DFT results

crystal	case	theory	remark	result
Ga₂Te₃ analogue of monolayer α-In₂Se₃	in a form that is polar, but stacked as AbBaC, on the polar form's lattice	r2SCAN+rVV10	not checked against measurements; the gap closes away from the polar form, so it's sensitive to the k-mesh; the polar form is unstable	total-energy difference E − E(polar) 13.82 meV per 5-atom cell
AlInSe₃ quintuple layer of α-In₂Se₃ type (Se-In-Se-Al-Se from the top)	the polar form is the one with its fourfold metal below, in a form with the polarity reversed, on its own relaxed lattice	DFT-r2SCAN	not checked against measurements	total-energy difference E − E(polar) 177.87 meV per 5-atom cell
an α-In2Se3-type monolayer of AlGaTe3 (Te-Al-Te-Ga-Te from the bottom)	the polar form is the one with its fourfold metal below, in a form with sixfold metals and the middle anion off-centre, on the polar form's lattice	r2SCAN+rVV10	not checked against measurements; the gap closes away from the polar form, so it's sensitive to the k-mesh; the polar form is unstable	total-energy difference E − E(polar) 1.12 meV per 5-atom cell
Ga₂SSe₂ monolayer, α-In₂Se₃ structure, sulfur-gallium-selenium-gallium-selenium from the bottom	the polar form is the one with its fourfold metal below, in a form with sixfold metals and the middle anion centred (AbCaB), on the polar form's lattice	HSE06 on r2SCAN+rVV10 geometries	not checked against measurements	total-energy difference E − E(polar) 451.21 meV per 5-atom cell
one-layer GaInSe₂Te sheet isostructural with α-In₂Se₃, atomic layers Se-Ga-Te-In-Se counted from the bottom	the polar form is the one with its fourfold metal below, in a form with the polarity reversed, on its own relaxed lattice	r2SCAN+rVV10	not checked against measurements; rough, as the gap is nearly or fully closed; the gap closes away from the polar form, so it's sensitive to the k-mesh	total-energy difference E − E(polar) 281.18 meV per 5-atom cell
AlInTe₃ quintuple layer of α-In₂Se₃ type (Te-In-Te-Al-Te from the top)	the polar form is the one with its fourfold metal below, in the reversed form with its fourfold metal above, on the polar form's lattice	DFT-PBEsol	not checked against measurements; the gap closes away from the polar form, so it's sensitive to the k-mesh	total-energy difference E − E(polar) -72.70 meV per 5-atom cell
an α-In2Se3-type monolayer of Ga2O3	in a form with sixfold metals and the middle anion off-centre, on the polar form's lattice	DFT (LDA)	not checked against measurements	total-energy difference E − E(polar) 61.41 meV per 5-atom cell
an α-In2Se3-type monolayer of Ga2Se2Te (Se-Ga-Se-Ga-Te from the bottom)	the polar form is the one with its fourfold metal below, in a form with sixfold metals and the middle anion centred (AbCaB), on the polar form's lattice	DFT-PBEsol	not checked against measurements; rough, as the gap is nearly or fully closed; the gap closes away from the polar form, so it's sensitive to the k-mesh	total-energy difference E − E(polar) 366.14 meV per 5-atom cell
an α-In2Se3-type monolayer of Al2Te3	in a form with sixfold metals and the middle anion centred (AbCaB), on the polar form's lattice	HSE06 on r2SCAN+rVV10 geometries	not checked against measurements	total-energy difference E − E(polar) 383.88 meV per 5-atom cell
one-layer AlGaS₂Se sheet isostructural with α-In₂Se₃, atomic layers S-Al-Se-Ga-S counted from the bottom	the polar form is the one with its fourfold metal below, in the reversed form with its fourfold metal above, on the polar form's lattice	DFT (LDA)	not checked against measurements	total-energy difference E − E(polar) -404.10 meV per 5-atom cell; ΔV (vacuum above minus vacuum below) 1.729 V
one-layer AlGaSSe₂ sheet isostructural with α-In₂Se₃, atomic layers Se-Al-S-Ga-Se counted from the bottom	the polar form is the one with its fourfold metal below, in a form with sixfold metals and the middle anion centred (AbCaB), on the polar form's lattice	HSE06 on r2SCAN+rVV10 geometries	not checked against measurements; the polar form has no barrier to reversal	total-energy difference E − E(polar) 419.97 meV per 5-atom cell
an α-In2Se3-type monolayer of In2Se2Te (Se-In-Te-In-Se from the bottom)	in a form with sixfold metals and the middle anion centred (AbCaB), on its own relaxed lattice	DFT-PBEsol	not checked against measurements; rough, as the gap is nearly or fully closed; the gap closes away from the polar form, so it's sensitive to the k-mesh	total-energy difference E − E(polar) -85.65 meV per 5-atom cell